DFT results

With r2SCAN+rVV10, we obtain for the band of the O-H stretch of hydrogen-bonded OH bonded to Hf and Si (mixed with the O-H stretch of hydrogen-bonded OH bonded to Si; one mode per cell) at the reacting site after the step O-HfI3* + H2O → O-HfI2(OH)* + HI (earlier: HfI4 binds at O-H and loses I as HI) on SiO<sub>2</sub>(101) (α-cristobalite, 4.9 single silanols/nm²) (cell area 1.6 nm²) (remark: such values missed their lab check in r2SCAN+rVV10; the product may have lower forms) a harmonic wavenumber of 3520 cm-1 and a harmonic frequency with H replaced by D of 2563 cm-1.